Calculated properties

Task: estimate the DFT-r2SCAN result for PbTaSe2 (space group P-6m2).
Answer: minimum tantalum–selenium bond distance d_min 2.59 Å and minimum lead–selenium bond distance d_min 3.06 Å

Task: estimate the r²SCAN+U result for monoclinic CuLaO₃Rb (space group C2/m).
Answer: minimum copper–oxygen bond distance d_min 1.93 Å, minimum lanthanum–oxygen bond distance d_min 2.44 Å and minimum rubidium–oxygen bond distance d_min 2.86 Å

Task: estimate the DFT-r2SCAN result for orthorhombic Al₃BaFe₂ (space group Cmcm).
Answer: minimum iron–aluminum bond distance d_min 2.55 Å and minimum barium–aluminum bond distance d_min 3.34 Å

Q: What does DFT-r2SCAN give for tetragonal PVZr (space group P4/nmm)?
A: The minimum vanadium–phosphorus bond distance d_min is 2.49 Å and the minimum zirconium–phosphorus bond distance d_min is 2.68 Å.